First-principles data

- reaction Al(CH3)3* → Al(CH3)2* + CH3* on Al-terminated θ-CuAl2(001) precovered with 1.1 iPr-amd per nm², 1.83 nm² cell, iPr-amd: N,N'-diisopropylacetamidinate: rev-vdW-DF2 Al-C distance in the transition state (breaking bond) 2.68 Å, magnitude of the transition state's imaginary frequency (rigid slab) 86 cm-1, net Bader charge on the adsorbate in the transition state -0.40 e, zero-point correction to the forward barrier 0.00 eV